DFT results

Within PBEsol, rhombohedral MoTiSrBa2O8 [R3m, no. 160] (remark: doubtful) is found to have an average distance from Ba to its 4 nearest neighbors of 2.684 Å.